Calculated properties

Crystal  Symmetry  Functional  Reflectance at a wavelength of 450 nm [%]  Reflectance at a wavelength of 550 nm [%]  Reflectance at a wavelength of 633 nm [%]  Reflectance at a wavelength of 650 nm [%]
ZnCo₄Nb  F4̄3m  r2SCAN  57  56  60  61
InIrSr₃  Pmmn  r2SCAN  50  44  45  46
GaIrTh  P6̄2m  r2SCAN  50  46  52  53
MgPd6Sb2  C2/m  r2SCAN  45  48  56  58